First-principles data

| Crystal | Space group | Theory | Result |
|---|---|---|---|
| La8P3Te4Se | R-3m | r²SCAN+rVV10 | average Bader volume per La atom 23.7 Å3; average Bader volume per P atom 33.0 Å3; average Bader volume per Te atom 42.0 Å3; average Bader volume per Se atom 33.2 Å3 |
| Ti5Ru6Ga | Immm | r²SCAN | Ti 3d contribution to N(E_F) in states per eV per Ti atom 0.19; Ru 4d contribution to N(E_F) in states per eV per Ru atom 0.14; Ga 4s contribution to N(E_F) in states per eV per Ga atom 0.033; Ga 4p contribution to N(E_F) in states per eV per Ga atom 0.23 |